Calculated properties

Formula & System & Functional & Remark & C_Q (e²qQ/h) of ¹¹⁵In [MHz] \\
\hline
amorphous indium-zinc oxide (5:1 In:Zn) & In atom (bonded to 5 O; to 6 O without the defect; 2.22 Å from the defect) at an O vacancy (charge +2; the missing O was bonded to 2 In and 1 Zn; nearest metals In at 1.9 Å, Zn at 2.0 Å, In at 2.2 Å, In at 3.0 Å and In at 3.2 Å) & HSE06 on r2SCAN geometries & such values missed their lab check, which had only other elements; a learned potential made the glass; the structure isn't a minimum in HSE06 & -327 \\